[harmonic transition-state theory on optB88-vdW//rev-vdW-DF2] the reaction SiH2I2* → SiH2I* + I* on Si-terminated tetragonal WSi2(112) precovered with 14.5 Si per nm², 1.24 nm² cell (remark: the same calculation in rev-vdW-DF2 missed its lab check on clean surfaces' barriers; the surface itself rearranges; the layer rearranges into a lower form than its reference; an adsorbed state may be short-lived; the barrier may be far too high, as the path may not begin at the reactant's lowest pose; the search may have missed a lower arrangement of the layer): log10 of the forward rate constant in s⁻¹ (200 °C) = 8.2, log10 of the forward rate constant in s⁻¹ (300 °C) = 8.9, log10 of the forward rate constant in s⁻¹ (400 °C) = 9.4
[r²SCAN] niobium nitride (NbN) in P-6m2, vacancy-assisted In migration, occupying the N lattice site, associated with a missing N atom: Bader charge of In (in the lowest state) = -0.62 e, magnetic moment of In (in the lowest state) = 0 μB, relaxation volume (in the lowest state) = 19.8 Å³, shortest In-Nb distance (in the lowest state) = 2.42 Å, shortest In-N distance (in the lowest state) = 2.93 Å
[PBEsol on rescaled r²SCAN geometries] beryllium telluride (BeTe) in F-43m, (100) cleavage, for a stepped cleave in a cell measuring 5.66 by 5.66 Å (remark: not checked against measurements; the clean faces are a reconstruction, which may need heat to form; may depend on the slab's thickness): relaxed work of separation (both faces together, for the lowest structure found in r2SCAN) = 1.667 J/m²
[B2GP-PLYP-D3(BJ)//ωB97X-D3(BJ)] gas-phase ion-pair formation e⁻ + Nb(O)H(OiPr)2 → NbO(OiPr)2⁺ + H⁻ + e⁻ (remark: not checked against measurements): thermochemical threshold energy at 0 K = 9.32 eV